Simulation summary

(1 0 1) LaCo2As2 surface [I4/mmm], d_slab = 3.8 Å | PBE | specific surface energy: 0.98 J m⁻²
(1 0 0) FeNi6 surface [C2/m], d_slab = 8.2 Å | PET-OMat-S (machine-learned potential) | specific surface energy: 2.34 J m⁻²
(0 0 1) beta-tin surface [I4_1/amd], d_slab = 4.0 Å | r2SCAN+rVV10 (remark: doubtful: it includes the strain energy of another functional's geometry) | specific surface energy: 0.67 J m⁻²; vs measured: Sn (I41/amd): mean surface energy 0.685 J/m² (solid-vapour, at the melting point)
(0 1 0) Na2CdCl4 surface [Pbam], d_slab = 11.8 Å | PBEsol | specific surface energy: 0.23 J m⁻²